Rb3CrTe4 (space group I-43m), biaxially strained by -1.5% in the (001) plane, cell otherwise fixed
functional: DFT-r2SCAN
magnetic moment: 0.1 μB per atom

Fe3Co2Ni7 (space group C2), -2% equibiaxial strain in (001)
functional: DFT (LDA)
magnetic moment: 1.3 μB per atom

BaFePtP2 (space group F222), uniaxial strain ∥ [110]: -4.5%, transverse dimensions constant
functional: DFT-PBEsol
magnetic moment: 0.0 μB per atom

CaMn2Sb2 (space group P-3m1), +1% equibiaxial strain in (0001)
functional: DFT-PBEsol
remark: not the ground state
magnetic moment: 1.2 μB per atom

hcp Co (space group P63/mmc)
functional: DFT-PBEsol
magnetic moment: 1.5 μB per atom
experiment: saturation moment per atom 1.7 μB (bulk)

W2VSnS8 (space group Imm2)
functional: r²SCAN+D3(BJ)
magnetic moment: 0.1 μB per atom

ZrCo2Al (space group P4/mmm), ordered, space group P4/mmm, 67% unlike pairs
functional: DFT-PBEsol
magnetic moment: 0.2 μB per atom
experiment: ZrCo2Al (L2_1, Fm-3m): saturation moment per atom 0.15 μB

Re3S3SeTe2 (space group Cm)
functional: DFT (LDA)
magnetic moment: 0.1 μB per atom

zinc blende MnTe, -0.75% equibiaxial strain in (111)
functional: DFT-PBEsol
magnetic moment: 2.4 μB per atom

C4H12Br4FeAs (space group F-43m)
functional: revPBE0
magnetic moment: 0.2 μB per atom

MnFe2Co4Pt2 (space group P3m1)
functional: DFT-r2SCAN
magnetic moment: 1.9 μB per atom

ZrCrSb (space group Pnma)
functional: DFT-PBEsol
magnetic moment: 0.0 μB per atom

cubic Laves phase YCo2
functional: rev-vdW-DF2
magnetic moment: 0.5 μB per atom
experiment: YCo2 (amorphous): saturation moment per atom 1.07 μB (per Co atom, extrapolated to 0 K)

CmS2 (space group P21/m), -0.8% uniaxial strain along [001]
functional: DFT-HSE06
magnetic moment: 0.0 μB per atom

MnNiCd6 (space group I4/mmm), at a pressure of 12 GPa
functional: DFT-PBEsol
magnetic moment: 0.0 μB per atom

Ba3V2O7 (space group I4/mmm)
functional: DFT-HSE06
magnetic moment: 0.2 μB per atom

Co21B6Sn2 (space group Fm-3m)
functional: DFT-PBEsol
magnetic moment: 0.7 μB per atom
experiment: saturation moment per atom 0.514 μB (tau (Cr23C6 type), per Co atom, extrapolated to 0 K and infinite field)

PbMn2F6 (space group P-31m), on the lattice of PbCo2F6
functional: DFT-PBEsol
magnetic moment: 1.1 μB per atom

HfMoSn2Se8 (space group C2/m), biaxially strained by -2.25% in the (010) plane, cell otherwise fixed
functional: rev-vdW-DF2
magnetic moment: 0.0 μB per atom

Sr2MgReO6 (space group I4/m)
functional: DFT (LDA)
magnetic moment: 0.0 μB per atom

Mn2Pt3Al (space group P4mm)
functional: WC
magnetic moment: 1.2 μB per atom

VTaCoSi2 (space group I-4m2), using the ZrTaCoSi2 cell parameters
functional: DFT-r2SCAN
magnetic moment: 0.9 μB per atom

U2Ni2In (space group P4/mbm), +2.4% equibiaxial strain in (001)
functional: DFT (LDA)
magnetic moment: 0.4 μB per atom

V2GeO6 (space group C2/m), AFM, alternating (010) planes
functional: MS-B86bl
magnetic moment: 0.0 μB per atom

FeCo4Pt (space group P6/mmm)
functional: r²SCAN-L
magnetic moment: 1.7 μB per atom

Rb2HgRuF6 (space group Fm-3m)
functional: DFT-HSE06
magnetic moment: 0.2 μB per atom

Co2Pt3Ni2 (space group I4mm)
functional: DFT-HSE06
magnetic moment: 1.0 μB per atom

CoPd5 (space group P-62m), FM configuration
functional: BLYP
magnetic moment: 0.6 μB per atom

Co4Pd3Ni3 (space group P3m1), uniaxial [11-20] strain of +2%
functional: optB86b-vdW
magnetic moment: 1.0 μB per atom

RuPt4NiAl4 (space group Amm2)
functional: DFT-HSE06
magnetic moment: 0.1 μB per atom

BaSrTiRuO6 (space group F-43m), uniaxial [111] strain of +4.5%
functional: AM05
magnetic moment: 0.2 μB per atom

Ti2Mn2VFeAl2 (space group P-4m2)
functional: vdW-DF-C09
remark: doubtful
magnetic moment: 0.7 μB per atom